formula	space group	case	theory	remark	result
reaction Al(hfac)(CH3)* → Al(hfac)* + CH3* on Al-terminated θ-CuAl2(001)	-	hfac: hexafluoroacetylacetonate	rev-vdW-DF2	this method missed its lab check	transition-state energy relative to the adsorbed reactant 1.52 eV
rs-Al$_{0.75}$Sc$_{0.25}$N with 18.8% Ti and 6.25% charge-compensating vacancies on the cation sites	-	zero pressure, one Al$_{24}$Sc$_{12}$Ti$_9$N$_{48}$ SQS	r²SCAN+rVV10	-	effective coordination number of Al 5.8; average first-shell bond length of Al 2.056 Å; effective coordination number of Sc 5.9; average first-shell bond length of Sc 2.163 Å; effective coordination number of Ti 5.3; average first-shell bond length of Ti 2.041 Å
HI adsorbed on Ni(111)	-	-	detailed balance with unit sticking on r²SCAN+rVV10//rev-vdW-DF2	the same calculation in rev-vdW-DF2 missed its lab check on binding energies; some starts fell apart, so it may be short-lived	log10(k$_{des}$/s⁻¹) at 200 °C 8.1; log10(k$_{des}$/s⁻¹) at 300 °C 9.2; log10(k$_{des}$/s⁻¹) at 400 °C 10.0
acetic acid adsorbed on α-cristobalite SiO2(101) with 4.9 F per nm²	-	molecularly adsorbed at 0.61 per nm²	r²SCAN+rVV10	-	Bader net charge on the adsorbed molecule or its fragments 0.02 e; vacuum energy level shift on adsorption -0.37 eV
α-aluminium oxide	-	O self-interstitial neighboring a Ga substitutional on Al, charge 0, atom: Ga with 6 O at 1.87 to 2.11 Å, part of the defect	HSE06 ΔSCF on r²SCAN geometries	such values missed their lab check, which had only other elements	Ga 2p binding energy minus that of gallium substituting for aluminum in charge state 0 0.18 eV
splitting of molecularly adsorbed N$_2$ into 2 N adatoms on Al/Sc-terminated Al$_3$Sc(111)	-	-	harmonic transition-state theory on r²SCAN+rVV10//rev-vdW-DF2	the same calculation in rev-vdW-DF2 missed its lab check on barriers	base-10 logarithm of the forward reaction rate constant in s⁻¹ at 200 °C 9.8; base-10 logarithm of the forward reaction rate constant in s⁻¹ at 300 °C 10.5; base-10 logarithm of the forward reaction rate constant in s⁻¹ at 400 °C 10.9; log10 of the backward rate constant in site⁻¹ s⁻¹ at 300 °C and unit coverages -3.3; log10 of the reactive sticking probability at 300 °C 0.0
aqueous-phase oxidation of Si(SiH$_3$)$_2$(OH)-SiH$_3$ (a model cluster for silicon) by HO$_2$⁻ at the Si-Si bond	-	1 M etchant solution, multistep oxidation mechanism, no additional H₂O modeled explicitly	LC-ωPBE-D3(BJ)/SMD//B3LYP-D4	this method missed its lab check; with so few waters the separated reactants lie too high, so the etchant seems too reactive	ΔG‡ at 25 °C (maximum rise in G from the reactants or any prior minimum) 44.7 kJ mol⁻¹; per-bond log10 TST rate (rate in s⁻¹) for 1 M etchant at T = 25 °C 5.0
vacancy-compensated Ca-doped Pca2₁ HfO$_2$, Ca on 3.12% of cation sites and vacancies on 1.56% of O sites	-	(111)-oriented film at -3% biaxial strain, single Hf$_{31}$CaO$_{63}$ special quasirandom structure	r²SCAN+rVV10	-	effective coordination number of Ca 5.9; average first-shell bond length of Ca 2.268 Å; effective coordination number of Hf 6.7; average first-shell bond length of Hf 2.106 Å; effective coordination number of O 3.4; average first-shell bond length of O 2.108 Å
Si–F cleavage through HF-assisted water attack on Si(OH)F$_2$-F in aqueous solution	-	with 3 extra explicit water molecules and 1 M etchant, via an associative route	ωB97M-V/C-PCM//B3LYP-D4	this method missed its lab check; the change with temperature is unreliable	per-bond log10 TST rate (rate in s⁻¹) for 1 M etchant at T = 80 °C 2.5
bulk NiF$_2$ crystal	P42/mnm	etch reaction NiF2(s) + 2 Hacac(g) → Ni(acac)2(g) + 2 HF(g)	ωB97M-V//r²SCAN+rVV10	only r2SCAN+rVV10 has a lab check's verdict; another spin state is close in energy	energy change of the overall reaction per etched atom 1.90 eV
gas-phase reaction Cd(OiPr)2 → Cd(OiPr) + OiPr	-	-	a collision-limit estimate on ωB97M(2)//PBE0-D3(BJ)	not checked against measurements	log₁₀ of the upper-bound high-pressure-limit rate coefficient in s⁻¹ at 200 °C -12.9; log₁₀ of the upper-bound high-pressure-limit rate coefficient in s⁻¹ at 300 °C -7.2; log₁₀ of the upper-bound high-pressure-limit rate coefficient in s⁻¹ at 400 °C -3.1
cleavage of the Si–N bond of the silicon nitride cluster model SiF$_3$-NHSiH$_3$ by H$_2$SO$_4$ in aqueous solution	-	associative mechanism, 3 additional explicit waters, preformed etchant complex at 1 mol/L	LC-ωPBE-D3(BJ)/SMD//B3LYP-D4	this method missed its lab check; the change with temperature is unreliable; rough, as its top isn't a saddle; ωB97M-V's Si-N barriers are far below those from measured etch rates	base-10 logarithm of the per-bond Eyring rate in s⁻¹ at 80 °C and a pre-associated etchant concentration of 1 mol L⁻¹ 4.8; base-10 logarithm of the per-bond Eyring rate in s⁻¹ at 160 °C and a pre-associated etchant concentration of 1 mol L⁻¹ 4.5
hexagonal gallium(III) nitride	-	vacant Ga site neighboring a Fe substitutional on Ga, charge -3, spin 5/2, about C1 symmetry, nucleus: Ga with 4 N at 1.92 to 1.96 Å, 3.2 Å from the atom with the most spin, the lower in isotropic coupling's size of 2 such	HSE06	the isotropic part lacks core polarization	principal value of A(⁶⁹Ga) closest to zero 4.87 MHz; ⁶⁹Ga A-tensor eigenvalue of intermediate magnitude 5.64 MHz; ⁶⁹Ga principal hyperfine coupling constant (largest in magnitude) 7.83 MHz
monoclinic hafnium dioxide	-	H in an interstitial position neighboring an Al substitutional on Hf, -1 charge state, S = 1/2, symmetry close to C1	PBEsol on HSE06 geometries	this charge is never the stable one	total spin-up minus spin-down population of the Al atoms 0.00 electrons; total spin-up minus spin-down population of the H atoms 0.01 electrons; total spin-up minus spin-down population of the Hf atoms 0.63 electrons; total spin-up minus spin-down population of the O atoms 0.36 electrons
substitutional Bi on the S site in freestanding 2H-MoS$_2$ monolayer	-	-	dielectric-dependent range-separated hybrid r²SCAN	such values missed their lab check	(0/1+) defect level above the top of the valence band 0.48 eV; (0/1+) defect level below the bottom of the conduction band 2.27 eV; (+1/0) charge transition level relative to the vacuum level -6.18 eV; (1−/0) defect level above the top of the valence band 1.41 eV; (1−/0) defect level below the bottom of the conduction band 1.34 eV; (0/-1) charge transition level relative to the vacuum level -5.25 eV
a Si dangling bond (backed by two N and one O) near the interface of Si4O5N2 on Si(001)	-	1.9 Å into the amorphous Si4O5N2 from interface 1, total charge 0, reaction: Si-H + H′2 → Si-H′ + HH′	r²SCAN + transition-state theory with a kT/h prefactor	one path at one site in one model; not checked against measurements	log₁₀ of the forward reaction rate (s⁻¹) including zero-point energy at 125 °C -22.4; log₁₀ of the forward reaction rate (s⁻¹) including zero-point energy at 400 °C -7.8; log10 of the ZPE-corrected reverse rate constant in s⁻¹ at 125 °C -22.9; log10 of the ZPE-corrected reverse rate constant in s⁻¹ at 400 °C -8.0
hcp Ti (22$\bar{4}$3)[1$\bar{1}$00] symmetric tilt grain boundary	-	-	r2SCAN	not checked against measurements	bulk cleavage energy on the grain boundary planes 4.26 J m⁻²
Br-transfer step from adsorbed SiBr(CH$_3$)$_3$ to the W(110) surface, SiBr(CH$_3$)$_3$* → Si(CH$_3$)$_3$* + Br*	-	-	RPBE//rev-vdW-DF2	-	transition-state energy relative to the adsorbed reactant 0.57 eV; saddle-point energy with respect to the gaseous reactant 0.66 eV
the gas-phase dissociative ionization e⁻ + AlMe2(NSi2H6) → AlMe2 + NSi2H6⁺ (rearranged) + 2 e⁻	-	-	PBE0-D3(BJ)//ωB97X-D3(BJ)	not checked against measurements	thermochemical onset at 0 K 10.61 eV
aqueous oxidation of the Si-H bond of Si(SiH3)2F-H (a cluster model of silicon) by H2O2 with HF	-	3 extra waters included explicitly, relative to the preassociated etchant at 1 M, single-step oxidation path	PBE0-D3(BJ)/SMD//B3LYP-D4	this method missed its lab check	ΔG‡ at 25 °C (maximum rise in G from the reactants or any prior minimum) 90.9 kJ mol⁻¹; base-10 logarithm of the per-bond Eyring rate in s⁻¹ at 25 °C and a pre-associated etchant concentration of 1 mol L⁻¹ -3.1
Si dangling bond backed by two C and one N near the nitrided SiO$_2$/4H-SiC(11$\bar{2}$0) interface	-	0.6 Å into the 4H-SiC from interface 1, total charge 0, reaction: Si-H + HCl → Si-Cl + H2	r2SCAN	one path at one site in one model; only H's modes are counted; not checked against measurements	zero-point energy contribution to the forward reaction barrier for hydrogen (¹H) -0.087 eV; zero-point energy correction to the forward activation energy, with deuterium -0.062 eV; zero-point energy correction to the reverse barrier for hydrogen -0.059 eV; zero-point energy correction to the reverse barrier for deuterium -0.042 eV; ZPE correction to ΔE$_{rxn}$ with ordinary hydrogen (protium) -0.028 eV; ZPE correction to ΔE$_{rxn}$ with D in place of H -0.020 eV
a-Si$_3$N$_4$ with NH$_2$ and NH surface densities of 4.3 and 4.3 nm⁻²	-	band of the N-H stretch of NH bonded to two Si (2 modes per cell), supercell cross-section 1.2 nm²	PBEsol	one small patch, and a learned potential made the glass	mean bond distance of the stretching bonds 1.021 Å
C at the (11-21)[1-100] symmetric tilt grain boundary in hcp Ru	-	substituting on the most compressed Ru site, one solute atom per 0.84 nm²	r2SCAN	this method missed its lab check; the solute relaxes over 1 Å off that site	solute binding energy relative to an interstitial site in bulk Ru, negative if bound 1.51 eV
amorphous ternary oxide containing gallium and zinc in a mole ratio of 1 to 5	-	O atom (bonded to 1 Ga and 3 Zn at 1.87 to 2.06 Å) (the lower in coupling of 2 such), quenched, defect-free, sample ID 1	r2SCAN	such values missed their lab check; a learned potential made the glass	¹⁷O NMR quadrupolar coupling parameter C_Q -2.02 MHz; η (EFG) 0.75
zincblende Ge$_{0.5}$Si$_{0.5}$	-	Re substitutional on Ge, ordered structure, -1 charge state, defect concentration 1×10²⁰ cm⁻³, electron-phonon scattering neglected	r²SCAN + T-matrix and Boltzmann transport	this method missed its lab check on dopants that give free carriers; the real, disordered material conducts heat much less well	LTC at 300 K with a 20 nm boundary MFP 7.95 W m-1 K-1; LTC at 300 K with a 100 nm boundary MFP 16.4 W m-1 K-1; LTC at 300 K with a 1000 nm boundary MFP 28.7 W m-1 K-1
pristine Cu(111)	-	tricarbonyl(trimethylenemethane)ruthenium adsorbed on a full inhibitor layer of benzenethiol (bound by PhSH → C6H5S* + ½ H2; 5.4 per nm²), simulation cell cross-section 1.48 nm²	r²SCAN+rVV10	-	closest-contact distance r$_{min}$ from adsorbate H to inhibitor H 2.28 Å; precursor Ru height relative to the top of the undisturbed layer (highest heavy atom) 3.9 Å; net molecular charge in the adsorbed state (Bader partitioning) -0.01 e
solid Zn(C8H16NS2)2 (C8H16NS2 has SMILES CCCN(C(=S)[S-])C(C)CC)	-	P21/c molecular crystal, primitive cell of 4 formula units, disorder represented by an ordered model	rev-vdW-DF2	this method missed its lab check on differences between like compounds; probably too high, as the crystal has no thermal expansion or disorder	entropy of sublimation at 298 K and 1 bar 299 J/(mol K)
zincblende gallium(III) arsenide	F$\bar{4}$3m	vacant Ga site neighboring a N substitutional on As, charge -3, atom: Ga with 1 N at 1.92 Å and 3 As at 2.51 to 2.53 Å, 1.9 Å from the defect	HSE06 ΔSCF on r²SCAN geometries	such values missed their lab check, which had only other elements; one k-point can split like atoms by about 0.3 eV	ΔE$_B$(Ga 2p) relative to the perfect crystal -0.66 eV
aqueous [Sb(C2H4NO2)(OH)3]⁻	-	seesaw, singlet, ligand bound by 1 amine N; ligand, in any protonation state: glycinate	ωB97M-V/SMD//B3LYP-D4 with no outer waters	-	Wiberg bond order of the Sb–N(amine) bond 0.27; smallest Wiberg bond order among the Sb–OH bonds 0.59; max. WBI(Sb–OH) 0.70
gaseous MoF2⁻	-	sextet, anion of: molybdenum difluoride	B2GP-PLYP-D3(BJ)//ωB97X-D3(BJ)	the doublet is spin-contaminated, so the true gap may differ much; a ground state's spin is unsure	electronic spin-splitting energy, E(S = 1/2) − E(S = 5/2) 0.67 eV
a-SiCN:H (21 at.% H, Si$_{46}$N$_{32}$C$_{26}$H$_{28}$)	-	one Ne atom, lowest-energy interstitial site of one cell, centre 2.54 Å from the nearest pristine host atom, shortest contact with the host Ne···H 2.55 Å, static configuration	r²SCAN+rVV10	the glass is a bond-switching model	Ne Bader charge -0.02 e; largest shift in position of a host atom 0.01 Å; glass strain energy 0.00 eV
bond cleavage in gaseous SiOF⁻ yielding SiF⁻ and a neutral O atom	-	-	ωB97M-V//ωB97X-D3(BJ)	not checked against measurements	0 K dissociation energy 7.85 eV